Calculated properties

In2Ge2O7 (Fd-3m), manganese substitutional on germanium (Mn_Ge), 1-in-8 replacement / HSE06 / calculated widest gap near the Fermi level: 3.205 eV / calculated gap between filled and empty levels: 3.205 eV / net spin moment of the cell: 3 μB / largest spin moment on one atom: 2.769 μB [expt.: undoped In2Ge2O7 (C2/m): band gap = 4.43 eV]
B1 PbSe / HSE06 / calculated widest gap near the Fermi level: 0.700 eV / calculated gap between filled and empty levels: 0.700 eV [expt.: band gap = 0.27 eV (halite)]
aluminum oxide Al2O3 (Pbcn), cobalt substitutional on aluminum (Co_Al), 1-in-16 replacement / N12-SX / calculated widest gap near the Fermi level: 5.286 eV / calculated gap between filled and empty levels: 5.286 eV [expt.: undoped Al2O3 (corundum, R-3c): band gap = 9.1 eV (300 K, normal-incidence specular reflectance)]
Sn2SSe (R3m) / HSE03 / calculated widest gap near the Fermi level: 0.451 eV / calculated gap between filled and empty levels: 0.451 eV
ZrSHBr, neutral sulfur-on-bromine antisite defect (S_Br) in a sheet, 48-atom host supercell / PBEsol / calculated widest gap near the Fermi level: 2.117 eV / calculated gap between filled and empty levels: 0.000 eV
calcium platinum fluoride CaPtF6 (R-3), aluminum substitutional on platinum (Al_Pt), 1-in-4 replacement / HSE06 / calculated widest gap near the Fermi level: 4.332 eV / calculated gap between filled and empty levels: 0.000 eV / net spin moment of the cell: 0.992 μB / largest spin moment on one atom: 0.174 μB
barium chromium sulfide Ba3Cr2S6 (R-3c), strontium substitutional on barium (Sr_Ba), 1-in-12 replacement / HISS (remark: not the ground state) / calculated widest gap near the Fermi level: 2.358 eV / calculated gap between filled and empty levels: 2.358 eV / net spin moment of the cell: 24 μB / largest spin moment on one atom: 3.107 μB
ScSiSe3, two-dimensional crystal / HSE06 / calculated widest gap near the Fermi level: 2.192 eV / calculated gap between filled and empty levels: 2.192 eV
magnesium zinc gallium oxide MgZnGa4O8 (C2/m), neutral gallium vacancy (V_Ga) (4-fold site), 28-atom host supercell / DD-RSH-CAM (remark: doubtful: the result may owe much to the strain of another method's geometry) / calculated widest gap near the Fermi level: 3.027 eV / calculated gap between filled and empty levels: 3.027 eV [expt.: undoped Zn0.5Mg0.5Ga2O4 (alloy, spinel, Fd-3m): optical gap = 4.75 eV (single crystal, optical absorption)]
alpha-SrCN2, arsenic substitutional on nitrogen (As_N) (site 1 of 2), 1-in-16 replacement / HSE06 / calculated widest gap near the Fermi level: 3.890 eV / calculated gap between filled and empty levels: 3.890 eV
rubidium rhenium chloride Rb2ReCl6 (Fm-3m), neutral chlorine vacancy (V_Cl), 36-atom host supercell / HSE06 (remark: not the ground state; doubtful) / calculated widest gap near the Fermi level: 1.797 eV / calculated gap between filled and empty levels: 1.797 eV / net spin moment of the cell: 5 μB / largest spin moment on one atom: 3.321 μB
sodium lithium rhodium hydride Na2LiRhH6 (Fm-3m), magnesium substitutional on lithium (Mg_Li), 1-in-4 replacement / HSE06 / calculated widest gap near the Fermi level: 2.734 eV / calculated gap between filled and empty levels: 0.000 eV
Gd3Cu3Sb4 (I-43d), Si substituting for Sb, 1 in 16 / HSE06 (remark: doubtful) / calculated widest gap near the Fermi level: 0.486 eV
Rb2IrO2F4 (C2/m), sulfur substitutional on oxygen (S_O), 1-in-8 replacement / r2SCAN0 (remark: doubtful) / calculated widest gap near the Fermi level: 2.961 eV
BaH2I2O7 (C2/c), sulfur substitutional on oxygen (S_O) (site 4 of 4), 1-in-14 replacement / HSE06 / calculated widest gap near the Fermi level: 4.189 eV / calculated gap between filled and empty levels: 4.189 eV
Ag2SnSe3 (Cm), neutral Se interstitial, 36-atom cell / r2SCAN+D3(BJ)-ATM / calculated widest gap near the Fermi level: 0.503 eV / calculated gap between filled and empty levels: 0.503 eV [expt.: undoped Ag2SnSe3 (phase not stated): band gap = 0.81 eV (293 K, photoelectric gap, photoconductivity)]